Simulation summary

Q: What does r²SCAN+rVV10 give for trigonal LiMn3S4F2 (P-3m1, No. 164) (-2% uniaxial strain parallel to [11-20])?
A: The density of states within about 0.2 eV of the Fermi level is 0.256 states/eV per atom, the spin polarisation near the Fermi level is 89.72 %, the largest spin moment on one atom is 4.144 μB, the energy relative to the unstrained cell is 1.772 meV/atom and the uniaxial stress, positive in tension is -1.918 GPa.

Task: estimate the WC result for tetragonal iron cobalt aluminum carbide (FeCo2AlC) (P4/mmm, No. 123) ((100) biaxial strain, ε∥ = +2%, ε⊥ = 0).
Answer: density of states within about 0.2 eV of the Fermi level 0.787 states/eV per atom, spin polarisation near the Fermi level -40.41 % and largest spin moment on one atom 0.807 μB

Q: What does HSE06 hybrid DFT give for trigonal copper titanium phosphide (Cu2TiP2) (P-3m1, No. 164) (keeping the Cu2HfP2 lattice)?
A: The density of states within about 0.2 eV of the Fermi level is 0.118 states/eV per atom.

Q: What does PBEsol+SOC give for tetragonal BaMg3La2 intermetallic (P4/mmm, No. 123)?
A: The density of states within about 0.2 eV of the Fermi level is 0.991 states/eV per atom.

Task: estimate the DFT (PBEsol) result for tetragonal CZTS (P-42m, No. 111).
Answer: density of states within about 0.2 eV of the Fermi level 0.081 states/eV per atom and energy relative to the I-4 structure 3.17 meV/atom

Task: estimate the WC result for hexagonal tungsten mononitride (P-6m2, No. 187) (sheared by +2.25% between the [0001] and [1-100] axes).
Answer: density of states within about 0.2 eV of the Fermi level 0.510 states/eV per atom and mean Fermi velocity 7.083 10⁵ m/s

Q: What does DFT-LDA give for orthorhombic Ca2Mg2Au4AlGa (C222, No. 21) ((010) biaxial strain, ε∥ = -4.5%, ε⊥ = 0) (remark: doubtful)?
A: The density of states within about 0.2 eV of the Fermi level is 0.403 states/eV per atom.

Q: What does WC give for tetragonal indium aluminum gallium selenide (In2AlGaSe4) (I-42m, No. 121)?
A: The density of states within about 0.2 eV of the Fermi level is 0.101 states/eV per atom.

Task: estimate the HSE06 hybrid DFT result for cubic Sc2IrCu intermetallic (Fm-3m, No. 225).
Answer: density of states within about 0.2 eV of the Fermi level 0.402 states/eV per atom and mean Fermi velocity 6.406 10⁵ m/s

Task: estimate the BEEF-vdW result for orthorhombic WCuAl intermetallic (Imma, No. 74) (keeping the TaCuAl lattice).
Answer: density of states within about 0.2 eV of the Fermi level 0.363 states/eV per atom

Task: estimate the HSE06 hybrid DFT result for Ti4AuSnC2 (P-6m2) (on the lattice of V4AuSnC2).
Answer: density of states within about 0.2 eV of the Fermi level 0.400 states/eV per atom

Q: What does HSE06 hybrid DFT give for hexagonal TiBC (P6_3/mmc, No. 194)?
A: The density of states within about 0.2 eV of the Fermi level is 0.402 states/eV per atom.